Calculated properties

We ran r2SCAN+rVV10 on La4BiSe3 (space group Pmmm, No. 47) and found that its optical absorption per unit volume of a small spherical particle in water between 400 and 700 nm is 16 μm²/μm³ and its optical absorption per unit volume of a small spherical particle in water between 700 and 1350 nm is 22 μm²/μm³.